Computed values

formula, symmetry, theory, remark, ΔH_mix relative to SnSe (Fm-3m) and CaSe (Fm-3m) [meV/atom]
cubic calcium tin selenide Ca3SnSe4, Pm-3m, DFT-LDA, doubtful: the cell and its end members may not have kept one structure, 20.18
cubic calcium tin selenide CaSn3Se4, Pm-3m, PBE0-1/3, doubtful: it includes the strain energy of another functional's geometry, 69.36